We ran HSE06@PBE on trigonal O2Sn (P3121) and found that its calculated band gap Eg is 3.35 eV. Experimentally, O2Sn (tetragonal, P42/mnm) has a band gap of 3.6 eV.
When the (11-20) surface plane of rhombohedral C2SiW (R3m) (9.3 Å film) is calculated with DFT (PBEsol), the calculated band gap Eg is 0.00 eV.